Calculated properties

formula	space group	system	functional	result
Fe-Co-Mn-Ni compound FeCoMnNi	Pmmm	+2% uniaxial strain along [100], other dimensions held	DFT (PBE)	density of states within about 0.2 eV of the Fermi level 1.364 states/eV per atom; mean Fermi velocity 2.569 10⁵ m/s; spin polarisation near the Fermi level 36.45 %; largest spin moment on one atom 1.746 μB
rock-salt SrTe	Fm-3m	+1.6% biaxial strain in the (001) plane	r2SCAN meta-GGA	lowest optical phonon at the zone centre (negative if imaginary) 103.7 cm⁻¹